Computed values

[r²SCAN+rVV10] a-SiO2 with 4.1 surface OH sites per nm², band of the C-C stretch of CH3 bonded to C (mixed with the rock of CH3 bonded to C; the higher in wavenumber of 2 such; 2 modes per cell) at the reacting site after the step O-H* + O-Hf(NEtMe)3* → (O)2Hf(NEtMe)2* + HNEtMe (earlier: Hf(NEtMe)4 binds at O-H and loses NEtMe as HNEtMe), A_cell = 1.5 nm² (remark: one small patch, and a learned potential made the glass; the product may have lower forms): mean bond distance of the stretching bonds = 1.524 Å, Cartesian harmonic force constant k coupling the two atoms along their bond = 17.7 eV/Å², contrib. of named motion to band = 32 %